First-principles data

amorphous InGaZnO4 of low density (4.75 g/cm³), O atom (bonded to 2 Ga and 1 Zn; 3.84 Å from the defect) at interstitial H (charge +1; as a hydroxyl; nearest metals Zn at 2.4 Å, Ga at 2.5 Å, Ga at 2.6 Å, In at 2.8 Å and In at 3.0 Å); r²SCAN (remark: not checked against measurements; a learned potential made the glass; includes a lasting rearrangement of the glass; without the cell's charged background, about 0.2 eV higher per unit of positive charge; with the core hole its sign may differ); initial-state O 1s core-level binding energy shift relative to the O average in the defect-free film: 0.12 eV; initial-state ΔBE(O 1s) vs. the same atom without the defect: 0.19 eV